First-principles data

## C₆H₅AsN₂S₂ (P-1, no. 2)
r2SCAN+rVV10 results
density-of-states mass of conduction electrons: 3.4 m_0
conduction band effective density of states Nc at room temperature: 1.6e+20 cm^-3
energy of the next conduction band above the lowest one: 0.30 eV
hole effective mass: 2.3 m_0
hole density-of-states effective mass: 2.4 m_0
effective valence band density of states (300 K): 9.6e+19 cm^-3

## Li2SrSiTe4 (I-42m)
r2SCAN+rVV10 results
density-of-states mass of conduction electrons: 0.33 m_0
conduction band effective density of states Nc at room temperature: 4.8e+18 cm^-3
energy of the next conduction band above the lowest one: 2.25 eV
hole effective mass: 0.50 m_0
hole density-of-states effective mass: 0.51 m_0
effective valence band density of states (300 K): 9.2e+18 cm^-3

## In₂Nb₃Cl₉ (C2/m, no. 12)
DFT-r2SCAN results
density-of-states mass of conduction electrons: 16 m_0
conduction band effective density of states Nc at room temperature: 1.5e+21 cm^-3
energy of the next conduction band above the lowest one: 0.00 eV
hole effective mass: 2.6 m_0
hole density-of-states effective mass: 2.1 m_0
effective valence band density of states (300 K): 7.7e+19 cm^-3

## AgAlSeS (I2₁2₁2₁, no. 24)
DFT-r2SCAN results
density-of-states mass of conduction electrons: 0.21 m_0
conduction band effective density of states Nc at room temperature: 2.5e+18 cm^-3
energy of the next conduction band above the lowest one: 0.91 eV
hole effective mass: 1.5 m_0
hole density-of-states effective mass: 2.2 m_0
effective valence band density of states (300 K): 8.2e+19 cm^-3

## Rb₃ScCl₆ (Fm-3m, no. 225)
r2SCAN+rVV10 results
density-of-states mass of conduction electrons: 11 m_0
conduction band effective density of states Nc at room temperature: 8.8e+20 cm^-3
energy of the next conduction band above the lowest one: 0.00 eV
hole effective mass: 3.4 m_0
hole density-of-states effective mass: 12 m_0
effective valence band density of states (300 K): 9.9e+20 cm^-3

## YPuCl₆ (C2, no. 5)
r2SCAN+rVV10 results
density-of-states mass of conduction electrons: 17 m_0
conduction band effective density of states Nc at room temperature: 1.7e+21 cm^-3
separation between the lowest conduction band and the next one of the same spin: 0.07 eV
ΔE from CBM to opposite-spin CBM: 1.54 eV
hole density-of-states effective mass: 26 m_0
effective valence band density of states (300 K): 3.2e+21 cm^-3

## RbTl(SH)₂ (I4/m, no. 87)
DFT-r2SCAN results
density-of-states mass of conduction electrons: 0.32 m_0
conduction band effective density of states Nc at room temperature: 4.5e+18 cm^-3
energy of the next conduction band above the lowest one: 0.92 eV
hole effective mass: 1.0 m_0
hole density-of-states effective mass: 1.2 m_0
effective valence band density of states (300 K): 3.3e+19 cm^-3

## Cs₄GaCl₅ (I4, no. 79)
r2SCAN+rVV10 results
density-of-states mass of conduction electrons: 3.9 m_0
conduction band effective density of states Nc at room temperature: 2e+20 cm^-3
energy of the next conduction band above the lowest one: 0.29 eV
hole effective mass: 3.1 m_0
hole density-of-states effective mass: 6.7 m_0
effective valence band density of states (300 K): 4.4e+20 cm^-3

## C16H12O2 (P21)
r2SCAN+rVV10 results
density-of-states mass of conduction electrons: 16 m_0
conduction band effective density of states Nc at room temperature: 1.6e+21 cm^-3
energy of the next conduction band above the lowest one: 0.00 eV
hole effective mass: 23 m_0
hole density-of-states effective mass: 12 m_0
effective valence band density of states (300 K): 1e+21 cm^-3

## Rb₃Ce₂AcSe₆ (C2/m, no. 12)
r2SCAN+rVV10 results
density-of-states mass of conduction electrons: 24 m_0
conduction band effective density of states Nc at room temperature: 2.9e+21 cm^-3
separation between the lowest conduction band and the next one of the same spin: 0.00 eV
hole density-of-states effective mass: 30 m_0
effective valence band density of states (300 K): 4.2e+21 cm^-3
energy offset ΔE to the next same-spin valence band: 1.54 eV

## PmDyV₂O₈ (I-4m2, no. 119)
DFT-r2SCAN results
density-of-states mass of conduction electrons: 1.2 m_0
conduction band effective density of states Nc at room temperature: 3.2e+19 cm^-3
energy of the next conduction band above the lowest one: 0.64 eV
hole effective mass: 4.3 m_0
hole density-of-states effective mass: 6.9 m_0
effective valence band density of states (300 K): 4.5e+20 cm^-3

## Ca₄BiAsBr₂ (P2/m, no. 10)
r2SCAN+rVV10 results
density-of-states mass of conduction electrons: 0.46 m_0
conduction band effective density of states Nc at room temperature: 7.7e+18 cm^-3
energy of the next conduction band above the lowest one: 0.00 eV
hole effective mass: 0.65 m_0
hole density-of-states effective mass: 1.3 m_0
effective valence band density of states (300 K): 3.6e+19 cm^-3

## TiTcPtAl (F-43m, no. 216)
DFT-r2SCAN results
density-of-states mass of conduction electrons: 3.4 m_0
conduction band effective density of states Nc at room temperature: 1.6e+20 cm^-3
energy of the next conduction band above the lowest one: 0.00 eV
hole effective mass: 0.22 m_0
hole density-of-states effective mass: 0.62 m_0
effective valence band density of states (300 K): 1.2e+19 cm^-3

## Ba3CuU2S9 (Cm)
r2SCAN+rVV10 results
density-of-states mass of conduction electrons: 5.8 m_0
conduction band effective density of states Nc at room temperature: 3.5e+20 cm^-3
separation between the lowest conduction band and the next one of the same spin: 0.74 eV
ΔE from CBM to opposite-spin CBM: 0.77 eV
hole density-of-states effective mass: 12 m_0
effective valence band density of states (300 K): 1e+21 cm^-3

## K2Pd(NO3)4 (P21/c)
DFT-r2SCAN results
density-of-states mass of conduction electrons: 27 m_0
conduction band effective density of states Nc at room temperature: 3.5e+21 cm^-3
energy of the next conduction band above the lowest one: 0.00 eV
hole density-of-states effective mass: 28 m_0
effective valence band density of states (300 K): 3.7e+21 cm^-3
energy offset between the first and second valence bands: 0.00 eV

## Rb3PrTb2Te6 (C2/m)
r2SCAN+rVV10 results
density-of-states mass of conduction electrons: 1.3 m_0
conduction band effective density of states Nc at room temperature: 3.8e+19 cm^-3
energy of the next conduction band above the lowest one: 0.20 eV
hole effective mass: 0.53 m_0
hole density-of-states effective mass: 1.0 m_0
effective valence band density of states (300 K): 2.7e+19 cm^-3

## C20H18Fe3N4O18 (P-1)
r2SCAN+rVV10 results
density-of-states mass of conduction electrons: 7.0 m_0
conduction band effective density of states Nc at room temperature: 4.7e+20 cm^-3
separation between the lowest conduction band and the next one of the same spin: 0.03 eV
hole density-of-states effective mass: 18 m_0
effective valence band density of states (300 K): 1.9e+21 cm^-3
energy offset ΔE to the next same-spin valence band: 0.00 eV

## Gd₂Ge₂O₇ (P1, no. 1)
DFT-r2SCAN results
density-of-states mass of conduction electrons: 0.52 m_0
conduction band effective density of states Nc at room temperature: 9.3e+18 cm^-3
separation between the lowest conduction band and the next one of the same spin: 0.28 eV
ΔE from CBM to opposite-spin CBM: 0.02 eV
hole effective mass: 27 m_0
hole density-of-states effective mass: 9.4 m_0

## Cs₂CO₃ (P6₃/mmc, no. 194)
DFT-r2SCAN results
density-of-states mass of conduction electrons: 0.53 m_0
conduction band effective density of states Nc at room temperature: 9.7e+18 cm^-3
energy of the next conduction band above the lowest one: 1.27 eV
hole effective mass: 12 m_0
hole density-of-states effective mass: 12 m_0
effective valence band density of states (300 K): 9.8e+20 cm^-3

## SrAg2MnV2O8 (C2/c)
r2SCAN+U results
density-of-states mass of conduction electrons: 0.75 m_0
conduction band effective density of states Nc at room temperature: 1.6e+19 cm^-3
separation between the lowest conduction band and the next one of the same spin: 0.17 eV
ΔE from CBM to opposite-spin CBM: 0.05 eV
hole effective mass: 4.3 m_0
hole density-of-states effective mass: 3.6 m_0

## LiPb2Br4Cl (C2/m)
r2SCAN+rVV10 results
density-of-states mass of conduction electrons: 0.37 m_0
conduction band effective density of states Nc at room temperature: 5.8e+18 cm^-3
energy of the next conduction band above the lowest one: 0.94 eV
hole effective mass: 1.2 m_0
hole density-of-states effective mass: 1.6 m_0
effective valence band density of states (300 K): 5.1e+19 cm^-3

## C₁₂H₈O₁₀P₂W₂ (P-1, no. 2)
r2SCAN+rVV10 results
density-of-states mass of conduction electrons: 5.5 m_0
conduction band effective density of states Nc at room temperature: 3.2e+20 cm^-3
energy of the next conduction band above the lowest one: 0.03 eV
hole effective mass: 3.7 m_0
hole density-of-states effective mass: 5.8 m_0
effective valence band density of states (300 K): 3.5e+20 cm^-3

## CsRb2MgCl5 (Immm)
r2SCAN+rVV10 results
density-of-states mass of conduction electrons: 0.46 m_0
conduction band effective density of states Nc at room temperature: 7.8e+18 cm^-3
energy of the next conduction band above the lowest one: 1.30 eV
hole effective mass: 3.2 m_0
hole density-of-states effective mass: 9.2 m_0
effective valence band density of states (300 K): 7.1e+20 cm^-3

## Ba₂CeAg₅S₆ (C2/m, no. 12)
DFT-r2SCAN results
density-of-states mass of conduction electrons: 0.68 m_0
conduction band effective density of states Nc at room temperature: 1.4e+19 cm^-3
separation between the lowest conduction band and the next one of the same spin: 0.25 eV
ΔE from CBM to opposite-spin CBM: 0.11 eV
hole density-of-states effective mass: 16 m_0
effective valence band density of states (300 K): 1.5e+21 cm^-3

## Cs₂TaBr₄F₂ (C2/m, no. 12)
r2SCAN+rVV10 results
density-of-states mass of conduction electrons: 9.9 m_0
conduction band effective density of states Nc at room temperature: 7.8e+20 cm^-3
separation between the lowest conduction band and the next one of the same spin: 0.00 eV
hole effective mass: 35 m_0
hole density-of-states effective mass: 12 m_0
effective valence band density of states (300 K): 1e+21 cm^-3

## YScW2N6 (C2/c)
DFT-r2SCAN results
density-of-states mass of conduction electrons: 2.2 m_0
conduction band effective density of states Nc at room temperature: 8.2e+19 cm^-3
energy of the next conduction band above the lowest one: 0.53 eV
hole effective mass: 1.1 m_0
hole density-of-states effective mass: 1.7 m_0
effective valence band density of states (300 K): 5.3e+19 cm^-3

## TlSr₂SbO₆ (P2₁/c, no. 14)
DFT-r2SCAN results
density-of-states mass of conduction electrons: 0.48 m_0
conduction band effective density of states Nc at room temperature: 8.4e+18 cm^-3
energy of the next conduction band above the lowest one: 2.14 eV
hole effective mass: 3.4 m_0
hole density-of-states effective mass: 5.1 m_0
effective valence band density of states (300 K): 2.9e+20 cm^-3

## Hg(SeH)Br (Cm, no. 8)
r2SCAN+rVV10 results
density-of-states mass of conduction electrons: 0.30 m_0
conduction band effective density of states Nc at room temperature: 4.1e+18 cm^-3
energy of the next conduction band above the lowest one: 3.01 eV
hole effective mass: 0.81 m_0
hole density-of-states effective mass: 2.2 m_0
effective valence band density of states (300 K): 7.9e+19 cm^-3

## In₂AlN₃ (Cmc2₁, no. 36)
DFT-r2SCAN results
density-of-states mass of conduction electrons: 0.16 m_0
conduction band effective density of states Nc at room temperature: 1.6e+18 cm^-3
energy of the next conduction band above the lowest one: 2.63 eV
hole effective mass: 1.8 m_0
hole density-of-states effective mass: 2.5 m_0
effective valence band density of states (300 K): 9.7e+19 cm^-3

## Rb₂CuPdF₆ (I4/mmm, no. 139)
DFT-r2SCAN results
density-of-states mass of conduction electrons: 4.4 m_0
conduction band effective density of states Nc at room temperature: 2.3e+20 cm^-3
separation between the lowest conduction band and the next one of the same spin: 0.15 eV
hole effective mass: 1.5 m_0
hole density-of-states effective mass: 2.7 m_0
effective valence band density of states (300 K): 1.1e+20 cm^-3

## OsC₃O₃Cl₂ (C2/m, no. 12)
r2SCAN+rVV10 results
density-of-states mass of conduction electrons: 3.9 m_0
conduction band effective density of states Nc at room temperature: 1.9e+20 cm^-3
energy of the next conduction band above the lowest one: 0.59 eV
hole effective mass: 6.6 m_0
hole density-of-states effective mass: 8.6 m_0
effective valence band density of states (300 K): 6.4e+20 cm^-3

## Ca₂Mn₂O₇ (P-1, no. 2)
r2SCAN+U results
density-of-states mass of conduction electrons: 11 m_0
conduction band effective density of states Nc at room temperature: 9.2e+20 cm^-3
separation between the lowest conduction band and the next one of the same spin: 0.22 eV
hole effective mass: 20 m_0
hole density-of-states effective mass: 16 m_0
effective valence band density of states (300 K): 1.6e+21 cm^-3